Computed values

Within PET-OMat-S (machine-learned potential), Fe3Mn2Pt3 [R-3m] (remark: not the ground state) is found to have a softest optical mode frequency at q = 0 (negative if unstable) of 30.65 1/cm.